When Nb<sub>2</sub>Sr<sub>3</sub>S<sub>7</sub> (C2/m) (at 1 GPa) is calculated with rev-vdW-DF2 (remark: doubtful), the density of states within about 0.4 eV of the Fermi level is 0.269 states/eV per atom.